formula  system  functional  remark  change in oxygen K-edge X-ray absorption onset energy from that of the same atom without the defect [eV]  defect-induced shift of the same atom's O K-edge absorption centroid [eV]
a-InGaZnO4 (low density, 5.24 g/cc)  O atom (neighbours Ga at 1.84 Å (which has 4 O), Ga at 1.88 Å (3 O), In at 2.07 Å (5 O); 2.97 Å from the defect) at an O vacancy (charge 0; the missing O was bonded to 1 In, 1 Ga and 1 Zn; nearest metals Ga at 1.5 Å, Zn at 1.7 Å, In at 2.3 Å, Zn at 3.0 Å and Zn at 3.2 Å)  r²SCAN with half a core hole  such values missed their lab check; a learned potential made the glass; the structure isn't a minimum in HSE06  -0.59  -0.13